r²SCAN on HSE06 geometries predicts that a P-for-C substitution paired with a P-for-Si substitution in 4H-silicon carbide (4H polytype, charge +1, spin 1/2, on the hexagonal site of C and the quasi-cubic site of Si, about Cs symmetry, nucleus: C with 1 P at 1.80 Å and 3 Si at 1.90 to 1.91 Å, 1.8 Å from the atom with the most spin) (remark: this charge is never the stable one) has a net spin on the atom (in its Voronoi cell) of 0.035 electrons.
r²SCAN+rVV10 predicts that a surface Hf atom (bonded to 6 O, and to O of the adsorbate; 1.9 Å below the adsorbate-free surface's top heavy atom; one of 2 alike) beside the adsorbed product of the step W(CO)6 → W(CO)5* + CO on hydroxylated monoclinic HfO₂ (-111) facet with 2.3 terminal OH and 2.3 μ-OH groups per nm² (surface coverage 0.76 nm⁻²) (remark: the product may have lower forms) has a shortest bond length Hf-O of 2.01 Å, a longest bond length Hf-O of 2.23 Å and a bond length Hf-O (to the adsorbate) of 2.47 Å.
transition-state theory on rev-vdW-DF2//r²SCAN+rVV10 predicts that the reaction H2O → OH* + H* (dissociative adsorption) on uncovered GaAs(110) surface (slab model with a 1.35 nm² lateral cell) (remark: r2SCAN+rVV10 missed its lab check on barriers) has a log10 of the rate constant of crossing the barrier in s⁻¹ (from the adsorbed state, 300 °C) of 1.8 and a log10 of the rate constant of crossing the barrier in s⁻¹ (from the adsorbed state, 400 °C) of 3.5.
r²SCAN+rVV10 gives the band of the skeletal bend at N bonded to two C and two W (mixed with the rock of CH3 bonded to N; the highest in wavenumber of 3 such; one mode per cell) at the reacting site after the step SiMe3(NMe2) → SiMe3* + NMe2* on bare W(110) surface (computational cell 1.1 nm² in area) (remark: the product may have lower forms) a share of the named motion in the band of 53 %.
LAK on r²SCAN geometries predicts that an O atom (bonded to 2 In, 1 Ga and 1 Zn at 1.89 to 2.42 Å) in amorphous InGaZnO_x (In/Ga/Zn molar ratio 10/1/1) (quenched sample no. 6, free of defects) (remark: such values missed their lab check; a learned potential made the glass) has a quadrupole coupling C_Q of ¹⁷O of 3.82 MHz.
r²SCAN molecular dynamics gives the recoil ejection of SiHO from the surface of Si₀.₅Ge₀.₅ (100) (2×1) dimer-reconstructed surface, one H per dimer atom, with 0.8 extra O/nm² (kick along the outward normal to the group SiHO as a whole with ligands that it shared with its neighbours, which has 1 Si-Si, 1 Si-Ge and 1 O-Si bonds to the surface and whose Si lies 1.38 Å below the highest atom, 1.22 nm² cell at 0 K, one trajectory after a recoil of 10.59 eV) a kinetic energy of the SiHO along the normal (at 8.12 fs) of 8.82 eV, a kinetic energy of the SiHO along the normal (at 17.01 fs) of 6.13 eV, a kinetic energy of the SiHO along the normal (at 27.51 fs) of 4.10 eV, a kinetic energy of the SiHO along the normal (at 41.01 fs) of 3.21 eV, a kinetic energy of the SiHO along the normal (at 54.51 fs) of 2.55 eV and a kinetic energy of the SiHO along the normal (at 71.01 fs) of 1.88 eV.
r2SCAN gives an ordered alloy with Bi on 1 of 8 N sites in aluminum nitride (P6₃mc) (hexagonal wurtzite, P3m1-symmetric Al₈N₇Bi cell with no net charge, stretched along [0001], free of lateral and shear stress) a strain energy (at 10% tensile strain) of 99.2 meV/atom.
transition-state theory with Eckart tunneling on CCSD(T)//ωB97X-D3(BJ) predicts that the gas-phase oxygen transfer CoCl2 + N2O → CoOCl2 + N2 (remark: the same calculation in ωB97M-V missed its lab check on rates; a large T1 diagnostic; a far lower saddle may exist; its basis overbinds saddles with such heavy atoms, so the barrier is probably too low) has a log10 of the rate constant in cm³ molecule⁻¹ s⁻¹ (100 °C, high-pressure limit) of -29.3, a log10 of the rate constant in cm³ molecule⁻¹ s⁻¹ (200 °C, high-pressure limit) of -25.6, a log10 of the rate constant in cm³ molecule⁻¹ s⁻¹ (300 °C, high-pressure limit) of -23.1 and a log10 of the rate constant in cm³ molecule⁻¹ s⁻¹ (400 °C, high-pressure limit) of -21.3.
PBEsol on r²SCAN geometries gives B_Ta in a-Ni₅₀Ta₅₀ (site-averaged) (remark: not checked against measurements; a learned potential made the glass; some hops differ from the host atom's; only 1 site gave a value; sites were chosen for an easy hop of the host's atom) a binding energy to a neighbouring Ta vacancy (positive if they attract) of -0.28 eV.
r2SCAN gives a Ga atom (bonded to 4 O; to 5 O without the defect; 2.40 Å from the defect) at an O vacancy (charge 0; the missing O was bonded to 4 Ga; nearest metals Ga at 1.9 Å, Ga at 1.9 Å, Ga at 2.4 Å, Ga at 2.8 Å and Ga at 3.1 Å) in a-In-Ga-O (cation ratio In:Ga = 1:5) (remark: not checked against measurements; a learned potential made the glass; includes a lasting rearrangement of the glass; with the core hole its sign may differ) an initial-state Ga 1s binding-energy shift (relative to its element's mean in the defect-free film) of -0.23 eV and an initial-state Ga 1s binding-energy shift (relative to the same atom without the defect) of -0.17 eV.
HISS gives a normal Si-Si bond close to the Si(001)/SiO₂ interface in model 2 (1.9 Å into the Si from interface 1, total charge +1, reaction: Si-H-Si → Si-Si + H on a nearby anion) (remark: one path at one site in one model; not checked against measurements) a forward barrier of 1.67 eV.
r²SCAN-D4/SMD//B3LYP-D4 gives Si(OSiH₃)F₂–OSiH₃ + H₃O⁺(aq) (Si–O acid hydrolysis, SiO₂ cluster model) (no additional explicit H2O molecules, 1 mol/L etchant, associative route) (remark: this method missed its lab check; with so few waters the separated reactants lie too high, so the etchant seems too reactive) a Gibbs energy of the first transition state relative to the separated reactants (Si-O forms and H transfer, 25 °C) of 105.9 kJ/mol, a Gibbs energy of the intermediate relative to the separated reactants (adduct, 25 °C) of 71.3 kJ/mol, a Gibbs energy of the second transition state relative to the separated reactants (Si-O breaks and H transfer, 25 °C) of 99.1 kJ/mol and a Gibbs energy of the product complex relative to the separated reactants (25 °C) of 49.1 kJ/mol.
transition-state theory with Eckart tunneling on PBE0-D3(BJ)//ωB97X-D3(BJ) gives the gas-phase reaction Ta(CH₃O)Br₄ + CH₃OH → Ta(CH₃O)₂Br₃ + HBr (remark: the same calculation in ωB97M-V missed its lab check on rates; overstated, as the saddle lies below the reactants) a log10 of the rate constant in cm³ molecule⁻¹ s⁻¹ (100 °C, high-pressure limit) of -14.0, a log10 of the rate constant in cm³ molecule⁻¹ s⁻¹ (200 °C, high-pressure limit) of -14.2, a log10 of the rate constant in cm³ molecule⁻¹ s⁻¹ (300 °C, high-pressure limit) of -14.3 and a log10 of the rate constant in cm³ molecule⁻¹ s⁻¹ (400 °C, high-pressure limit) of -14.3.
rev-vdW-DF2 gives Al(CH3)3 adsorbed on Al-terminated γ-TiAl(110) precovered with 8.8 CH3 per nm² (slab area 1.37 × 10⁻¹⁴ cm² per cell) (remark: this method missed its lab check on clean surfaces; the surface itself rearranges; an adsorbed state may be short-lived; it may split as it lands; the layer has a lower arrangement that the search missed; the search may have missed a lower arrangement of the layer; may include a further rebuilding of the surface; the layer is metastable; it binds differently on the clean surface) a change in adsorption energy from the clean surface (positive if weaker) of 0.50 eV.
r²SCAN+rVV10 gives a surface Al atom (bonded to 10 Al, and to Zn of the adsorbate; 2.3 Å below the adsorbate-free surface's top heavy atom) beside the adsorbed product of the step ZnEt* → Zn* + Et* (earlier: ZnEt2 dissociates at its bond to Et) on pristine Al(111) (surface coverage 0.91 nm⁻²) (remark: the product may have lower forms) a shortest bond length Al-Al of 2.74 Å, a longest bond length Al-Al of 2.88 Å and a bond length Al-Zn (to the adsorbate) of 2.57 Å.
LAK on r²SCAN geometries predicts that an O atom (bonded to 4 Zn; 2.68 Å from the defect) at interstitial H (charge +1; as a hydroxyl; nearest metals Zn at 2.3 Å, Zn at 2.5 Å, Ga at 2.6 Å, Zn at 2.8 Å and Zn at 2.9 Å) in amorphous Ga-Zn oxide (Ga:Zn = 1:2) (remark: such values missed their lab check; a learned potential made the glass) has a quadrupole coupling C_Q of ¹⁷O of -1.86 MHz.
PBE0-D3(BJ)//ωB97X-D3(BJ) predicts that the ligand-exchange pathway from RuH₃Cl + SiH₄ to RuH₄ + SiH₃Cl in the gas phase (remark: not checked against measurements; a species has a lower, rearranged form; a species is a high-lying singlet, not what would really form) has a reaction enthalpy at 298 K of -19.2 kJ/mol.
PBEsol on rescaled r²SCAN geometries predicts that cleavage through a sheet of Ru on Cu sites in the (100) plane of copper (Fm-3m) (Ru coverage 3.92 atoms nm⁻² or 1 per 4 primitive 1×1 cells, no net cell charge, cleavage through a 1.79 Å interlayer gap) (remark: not checked against measurements; may be of another magnetic state) has a relaxed work of separation (both faces together) of 4.08 J/m².
PBE0-D3(BJ) on r²SCAN+rVV10 geometries gives the reaction Si-C + HBr → Si-Br + H-C of one molecule with one Si-C bond in amorphous SiC:H with a hydrogen content of 42 at.% (simulation cell Si₄₀C₄₄H₆₀) (one 1.89 Å Si–C bond selected for low product energy, attacked Si with 4 C neighbours, leaving C with 1 H and 3 Si neighbours at 84°, 113° and 116° to the bond) (remark: not checked against measurements; the glass is a bond-switching model) an energy of the molecule beside the bond before it reacts (relative to the free gas and the empty glass) of 0.13 eV.
HSE06 ΔSCF predicts that an O atom (bonded to 1 H at 0.96 Å, 1 Zn at 2.15 Å and 2 In at 2.24 to 2.35 Å; bonded to the added H; 4.9 Å into the amorphous InGaZnO4 from the interface) at a Ga vacancy with added 2 H (charge -1; 4.0 Å into the amorphous InGaZnO4 from the interface) in a stack of amorphous HfO2 on amorphous InGaZnO4 (remark: atoms' shifts narrowly missed their lab check; one small model of the interface; includes a wider rearrangement of the stack; the passivant doesn't stay bonded at the defect) has a core-level O 1s binding-energy shift (relative to the same atom without the defect) of 2.30 eV.
RPBE//rev-vdW-DF2 predicts that the reaction (CH3)2NNH2* → CH3N(CH2)NH2* + H* on Rh(111) precovered with 1.9 (EtCp) per nm² (1.57 nm² cell) (remark: the clean surface's cell may differ in width) has an energy of the transition state less that on the clean surface, both relative to the gas of 0.58 eV.
TASK on r²SCAN geometries predicts that In2O3 (Ia-3) with Tl on 1.56% of the In sites (4.8×10²⁰ cm⁻³) (periodic array of neutral dopants, site beside 6 O, at the undoped r2SCAN lattice, site symmetry 2, no spin-orbit coupling) (remark: not checked against measurements; another form is close in energy, and other methods may prefer it) has a shift of the valence band edge on doping (aligned at the host's cores) of 0.004 eV, a spectral weight kept by the valence band edge of 99 %, a share of the valence band edge on Tl of 1.0 %, a shift of the conduction band edge on doping (aligned at the host's cores) of -0.066 eV, a spectral weight kept by the conduction band edge of 98 % and a share of the conduction band edge on Tl of 4.1 %.
rev-vdW-DF2 gives the reaction Co(Me-amd)2* → Co(CH3NC(CH2)NCH3)(Me-amd)* + H* on Si-terminated CoSi2(111) precovered with 5.4 CH3 per nm² (1.49 nm² cell, Me-amd: N,N'-dimethylacetamidinate) (remark: the surface itself rearranges) a C-H distance in the transition state (breaking bond) of 1.53 Å, a magnitude of the transition state's imaginary frequency (rigid slab) of 1120 cm-1, a net Bader charge on the adsorbate in the transition state of -1.71 e and a zero-point correction to the forward barrier of -0.16 eV.
r²SCAN on r²SCAN+rVV10 geometries predicts that a surface Ta atom (bonded to 5 N, and to F of the adsorbate; 0.5 Å below the adsorbate-free surface's top heavy atom) beside adsorbed atomic F on clean cubic TaN(100) in a distorted geometry (surface coverage 0.65 nm⁻²) (remark: the thin slab distorts; the surface is metastable, as it has a lower form) has a Bader charge of Ta (ground state) of 2.16 e and a Bader charge of Ta (with the core hole, counting its charge) of 1.67 e.